## Mn2PdBi2 [No. 156]
r2SCAN+rVV10 results
density: 9.39 g/cm³
energy above competing phases: 53 meV/atom
cohesive energy: 3.48 eV/atom
states at Fermi level: 0.42 per eV per atom

## CuNbCO5 [No. 2]
r2SCAN+rVV10 results
density: 4.79 g/cm³
energy above competing phases: 69 meV/atom
cohesive energy: 5.96 eV/atom

## GaMoTe2 [No. 2]
r2SCAN+rVV10 results
density: 7.08 g/cm³
energy above competing phases: 240 meV/atom
cohesive energy: 3.61 eV/atom
states at Fermi level: 0.27 per eV per atom

## Bi2Zn2Mn3In4Te8 [No. 5]
r2SCAN+rVV10 results
density: 5.82 g/cm³
energy above competing phases: 72 meV/atom
cohesive energy: 2.97 eV/atom

## DyZr3N2 [No. 2]
r²SCAN results
density: 7.52 g/cm³
energy above competing phases: 46 meV/atom
states at Fermi level: 0.53 per eV per atom

## Y2PtSe4 [No. 11]
r2SCAN+rVV10 results
density: 7.15 g/cm³
energy above competing phases: 13 meV/atom
cohesive energy: 5.32 eV/atom

## BeAl2Sn2N4 [No. 156]
r2SCAN+rVV10 results
density: 4.99 g/cm³
energy above competing phases: 346 meV/atom
cohesive energy: 4.81 eV/atom

## Hf3V8Mn [No. 115]
r²SCAN results
density: 8.60 g/cm³
energy above competing phases: 96 meV/atom
cohesive energy: 4.93 eV/atom
states at Fermi level: 1.13 per eV per atom

## Cu2FeF6 [No. 18]
r2SCAN+U results
density: 4.70 g/cm³
energy above competing phases: 21 meV/atom

## Ni3Co6S8 [No. 160]
r2SCAN+rVV10 results
density: 5.56 g/cm³
cohesive energy: 4.54 eV/atom
states at Fermi level: 0.394 per eV per atom

## Pb5SnO8 [No. 10]
r2SCAN+rVV10 results
density: 8.62 g/cm³
energy above competing phases: 2 meV/atom
cohesive energy: 4.37 eV/atom

## Hf2Si [Pnma]
r²SCAN results
density: 11.24 g/cm³
energy above competing phases: 164 meV/atom
cohesive energy: 6.42 eV/atom
states at Fermi level: 0.75 per eV per atom
lab value: Hf2Si (I4/mcm): density 11.685 g/cm³ (X-ray)